Calculated properties

DFT-LDA gives spinel MnIn$_{2}$O$_{4}$ a net spin moment of 0.00 μB/atom.

r²SCAN gives Sr$_{7}$NiPt$_{2}$O$_{12}$ (R32) a net spin moment of 0.09 μB/atom.

r²SCAN predicts that MgFe$_{3}$Ge$_{2}$O$_{8}$ (C2/m) has a net spin moment of 0.00 μB/atom.

GGA-PBEsol gives Fe$_{3}$CoNi$_{8}$ (P2/m) (+3% equibiaxial strain in (010)) a net spin moment of 1.24 μB/atom.

GGA-PBE gives Mn$_{3}$S$_{2}$Se (I$\bar{4}$m2) (-1.2% equibiaxial strain in (001)) (remark: not the ground state) a net spin moment of 2.48 μB/atom.

PW91 gives RhCo (P3m1) (P3m1 ordering, 38% unlike pairs) a net spin moment of 1.01 μB/atom.

PW91 gives CoNiAl2 (P4/mmm) (+3% shear strain between [100] and [001]) a net spin moment of 0.14 μB/atom.

r²SCAN gives a free-standing 2D crystal of Zr$_{2}$VWTe$_{8}$ (remark: not the ground state; doubtful) a net spin moment of 0.19 μB/atom.